Computed values

CuAu3Ag2Sn2 (No. 224)
functional: PET-OMat-S (machine-learned potential)
remark: doubtful: the cell and its end members may not have kept one structure
mixing energy relative to Cu2AgSn and Au2AgSn in the Fm-3m structure: 23.91 meV/atom

CuAuAgSn (No. 216)
functional: r2SCAN+rVV10
remark: doubtful: it includes the strain energy of another functional's geometry
mixing energy relative to Cu2AgSn and Au2AgSn in the Fm-3m structure: 33.86 meV/atom

Cu7AuAg4Sn4 (No. 215)
functional: r2SCAN
remark: doubtful: the cell and its end members may not have kept one structure
mixing energy relative to Cu2AgSn and Au2AgSn in the Fm-3m structure: 13.47 meV/atom